Computed values

We ran r²SCAN-D4//PBE0-D3(BJ) on the gas-phase reaction NbI3 → NbI2 + I (remark: not checked against measurements) and found that its enthalpy of reaction at 298 K is 288.8 kJ mol⁻¹.
When the gas-phase reaction AlH3(N(CH3)3) → AlH3 + N(CH3)3 is calculated with ωB97M-V//PBE0-D3(BJ) in PySCF (remark: this method missed its lab check), the enthalpy of reaction at 298 K is 136.0 kJ mol⁻¹.
We ran ωB97M-V//ωB97X-D3(BJ) on the gas-phase silylation SiH2Cl2 + SiHCl3 → SiHCl2SiCl3 + H2 (remark: not checked against measurements) and found that its ΔH_rxn at 298 K is 20.3 kJ mol⁻¹, its Gibbs free energy of reaction at 100 °C and 1 bar is 35.2 kJ mol⁻¹, its Gibbs free energy of reaction at 200 °C and 1 bar is 39.8 kJ mol⁻¹, its Gibbs free energy of reaction at 300 °C and 1 bar is 44.2 kJ mol⁻¹ and its Gibbs free energy of reaction at 400 °C and 1 bar is 48.4 kJ mol⁻¹.
We ran PBE0-D3(BJ)//ωB97X-D3(BJ) on the gas-phase protolysis AlCl3 + HI → AlCl2I + HCl and found that its ΔH_rxn at 298 K is 7.9 kJ mol⁻¹.
When the gas-phase reaction ZrF4 → ZrF3 + F is calculated with rev-vdW-DF2//PBE0-D3(BJ) (remark: not checked against measurements), the enthalpy of reaction at 298 K is 672.6 kJ mol⁻¹.
When the gas-phase reaction MoF6 + cyclo[NHSiH2NHSiH2] → Mo(NHSiH2NHSiH2F)F5 (second reactant: a molecular model of a silazane ring of two Si; surface modeled: silicon nitride) is calculated with PBE0-D3(BJ)//ωB97X-D3(BJ) (remark: not checked against measurements; a structure keeps a stray imaginary mode), the ΔH_rxn at 298 K is -156.7 kJ mol⁻¹.
We ran PBE0-D3(BJ)//ωB97X-D3(BJ) on the gas-phase reaction Si(CH3)3(OCH3) + Si(OH)3(Si(OH)3) → Si(CH3)3(Si(OH)3) + Si(OH)3(OCH3) (second reactant: a molecular model of an oxygen vacancy, which is an Si-Si bond; surface modeled: silica) (remark: not checked against measurements) and found that its ΔH_rxn at 298 K is -16.4 kJ mol⁻¹.
When the gas-phase reaction CoHBr → Co + HBr is calculated with PBE0-D3(BJ) (remark: not checked against measurements), the enthalpy of reaction at 298 K is 210.4 kJ mol⁻¹ and the reaction entropy change at 298 K, 1 bar is 106 J/(mol K).
When the insertion reaction TiI4 + SiH2 → Ti(SiH2I)I3 in the gas phase is calculated with CCSD(T)//ωB97X-D3(BJ) (remark: the same calculation in ωB97M-V missed its lab check on transition metals' reaction enthalpies), the ΔH_rxn at 298 K is -150.4 kJ mol⁻¹.
When the gas-phase reaction SnH3(NHMe) → SnH4 + HN=CH2 is calculated with PBE0-D3(BJ) (remark: not checked against measurements), the enthalpy of reaction at 298 K is 101.8 kJ mol⁻¹ and the reaction entropy change at 298 K, 1 bar is 126 J/(mol K).
We ran rev-vdW-DF2//PBE0-D3(BJ) on the gas-phase reaction BHF2 → BF2 + H (remark: not checked against measurements) and found that its enthalpy of reaction at 298 K is 443.0 kJ mol⁻¹.
We ran ωB97M(2)//PBE0-D3(BJ) on the gas-phase reaction CH3CHCH2 → CH2CH + CH3 (remark: not checked against measurements) and found that its enthalpy of reaction at 298 K is 430.4 kJ mol⁻¹.
We ran ωB97M(2)//PBE0-D3(BJ) on the gas-phase reaction Mg(NEt2)2 → MgH(NEt2) + EtN=CHMe (remark: not checked against measurements) and found that its enthalpy of reaction at 298 K is 128.3 kJ mol⁻¹.
When the gas-phase reaction MoO2Br2 + Si(OSiH3)3 → MoOBr2 + Si(O)(OSiH3)3 (second reactant: a molecular model of an E′ centre, which is a threefold Si with an unpaired electron; surface modeled: silica) is calculated with CCSD(T)//ωB97X-D3(BJ) (remark: not checked against measurements; the pair has a much lower bound form, so the molecule may stay on the site instead), the ΔH_rxn at 298 K is 101.2 kJ mol⁻¹.
When the gas-phase reaction SiBr(CH3)3 → SiBr(CH3)2 + CH3 is calculated with ωB97M-V//PBE0-D3(BJ) (remark: not checked against measurements), the enthalpy of reaction at 298 K is 394.1 kJ mol⁻¹.
We ran ωB97M-V//PBE0-D3(BJ) on the gas-phase reaction HfCp(OiPr)3 → HfCpH(OiPr)2 + Me2CO (remark: not checked against measurements) and found that its enthalpy of reaction at 298 K is 197.9 kJ mol⁻¹, its G(products) − G(reactants) at 298 K and 1 bar is 144 kJ mol⁻¹, its G(products) − G(reactants) at 500 K and 1 bar is 106 kJ mol⁻¹ and its G(products) − G(reactants) at 700 K and 1 bar is 67 kJ mol⁻¹.
We ran r²SCAN+rVV10//PBE0-D3(BJ) on the gas-phase reaction Ta((CH3)3CN)(N(CH3)2)3 → Ta(N(CH3)2)3 + (CH3)3CN (remark: not checked against measurements; a species has a lower, rearranged form) and found that its enthalpy of reaction at 298 K is 582.0 kJ mol⁻¹.
When the gas-phase reaction Al(CH3CH(CH3)O)I2 → AlHI2 + CH3C(CH3)O is calculated with ωB97M(2)//PBE0-D3(BJ) (remark: not checked against measurements), the enthalpy of reaction at 298 K is 180.6 kJ mol⁻¹.
We ran ωB97M-V//PBE0-D3(BJ) on the gas-phase reaction RuHF2 → RuF + HF (remark: not checked against measurements; spin-orbit coupling is treated only roughly) and found that its enthalpy of reaction at 298 K is 172.5 kJ mol⁻¹, its G(products) − G(reactants) at 298 K and 1 bar is 137 kJ mol⁻¹, its G(products) − G(reactants) at 500 K and 1 bar is 113 kJ mol⁻¹ and its G(products) − G(reactants) at 700 K and 1 bar is 88 kJ mol⁻¹.
We ran CCSD(T)//PBE0-D3(BJ) on the gas-phase reaction AsH2(vinyl) → AsH + C2H4 (remark: not checked against measurements) and found that its enthalpy of reaction at 298 K is 124.4 kJ mol⁻¹.
We ran ωB97M-V//PBE0-D3(BJ) on the gas-phase reaction Si(nBu)Cl3 → SiHCl3 + C4H8 (C4H8: 1-butene) (remark: not checked against measurements) and found that its enthalpy of reaction at 298 K is 141.4 kJ mol⁻¹, its G(products) − G(reactants) at 298 K and 1 bar is 92 kJ mol⁻¹, its G(products) − G(reactants) at 500 K and 1 bar is 55 kJ mol⁻¹ and its G(products) − G(reactants) at 700 K and 1 bar is 18 kJ mol⁻¹.
When the gas-phase reaction GeH3(OMe) → GeH2 + MeOH is calculated with PBE0-D3(BJ) (remark: not checked against measurements), the enthalpy of reaction at 298 K is 173.0 kJ mol⁻¹ and the reaction entropy change at 298 K, 1 bar is 151 J/(mol K).
We ran r²SCAN-D4//ωB97X-D3(BJ) on the gas-phase insertion TiBr4 + SiF2 → Ti(SiBrF2)Br3 (remark: the same calculation in ωB97M-V missed its lab check on transition metals' reaction enthalpies) and found that its ΔH_rxn at 298 K is -67.0 kJ mol⁻¹.
When the abstraction reaction InCl3 + CH3 → InCl2 + CH3Cl in the gas phase is calculated with PW6B95-D3(BJ)//ωB97X-D3(BJ), the ΔH_rxn at 298 K is -4.4 kJ mol⁻¹.